{"formula": "MgAuZn2", "sg": "I4/mmm", "xc": "PET-MAD-S 1.6 (machine-learned potential)", "mean atomic volume [Å3/atom]": 15.8}